HSE06-D3//r²SCAN+rVV10 gives HfBr₄/a-SiO₂ (dried surface, strained exposed Si, 1.4 free OH nm⁻²) (coverage 0.69 per nm², reacted: split into HfBr3 (on O and Si) and Br (on Si), 1 Br-Hf bond opened) (remark: the same calculation in r2SCAN+rVV10 missed its lab check; one small patch, and a learned potential made the glass; the surface is metastable, as it has a lower form; other products may be lower) a reactive adsorption energy relative to the gas-phase molecule (negative = exothermic) of -3.83 eV.
hybrid DFT (HSE06) gives a Zn antisite on the Ga site in GaInO₄Zn (space group P2/m) (Ga and Zn ordered in rows, charge 0, spin 1/2, about Cs symmetry, nucleus: O with 1 Zn at 2.00 Å and 3 In at 2.16 to 2.17 Å, 2.89 Å from the atom with the most spin, mean of 2 alike) (remark: the sign means little, as η is near 1) an oxygen-17 quadrupole coupling constant (QCC) of -0.55 MHz and an asymmetry parameter η of 0.93.